Formula  Symmetry  Case  Method  Average outward displacement of the defect's nearest neighbors [Å]  Maximum change in position of a host atom [Å]
Ta6NbRu5Cu2 intermetallic  Pm, monoclinic  neutral Ru antisite on the Cu site (RuCu) (13-fold site), 28-atom simulation cell  GGA-PBEsol  0.007  0.079
magnesium scandium gallium oxide (MgScGaO4)  R3m, rhombohedral  neutral Sc vacancy defect (VSc), 28-atom simulation cell  GGA-PBEsol  0.255  0.400
HfSSe  P3m1, trigonal  neutral Se antisite on the S site (SeS), 27-atom simulation cell  PBE+D3(BJ)  0.024  0.024
MoWS2Se2  P-6m2, hexagonal  neutral Se vacancy defect (VSe), 24-atom simulation cell  rev-vdW-DF2  -0.051  0.064
Ga5P2As2Sb  Cm, monoclinic  neutral Ga vacancy defect (VGa) (next to 4 P), 30-atom simulation cell  GGA-PBEsol  -0.123  0.318
boron subarsenide (B6As)  -  neutral As antisite on the B site (AsB) (next to 6 B), 56-atom simulation cell  GGA-PBEsol  0.157  0.322
indium gallium sulfide (InGaS2)  P-6m2, hexagonal  neutral S vacancy defect (VS) (next to 3 In), 32-atom simulation cell  PBE+D3(BJ)  -0.230  0.233
cesium scandium chloride (CsScCl3)  P6_3/mmc, hexagonal  neutral Cl vacancy defect (VCl), 30-atom simulation cell  GGA-PBE  -0.049  0.128